Simulation summary

monoclinic zirconia, Ga-for-Zr substitution complexed with a Ta-for-Zr substitution, charge +1, spin 1/2, about C1 symmetry, nucleus: Ta with 7 O at 1.95 to 2.26 Å, part of the defect, 4.1 Å from the atom with the most spin by DD-PBE0 on HSE06 geometries (remark: transition-metal guests' couplings missed their lab check; a lower, rearranged state exists; the PAW potential made test molecules' isotropic parts too large; the isotropic part lacks core polarization) -> A$_{iso}$(¹⁸¹Ta) 0.76 MHz
HfO$_2$ (hafnium oxide) (space group Pca2$_1$), La-for-Hf substitution complexed with a Ta-for-Hf substitution, charge -3, spin 1/2, about C1 symmetry, nucleus: Ta with 6 O at 2.00 to 2.39 Å and 1 Hf at 2.93 Å, part of the defect and with the most spin by DD-PBE0 on HSE06 geometries (remark: transition-metal guests' couplings missed their lab check; much of the isotropic part may be the PAW potential's error; the PAW potential made test molecules' isotropic parts too large; the electron may be partly the host's own; the orbital term is left out, and may be large; the isotropic part lacks core polarization) -> A$_{iso}$(¹⁸¹Ta) -263 MHz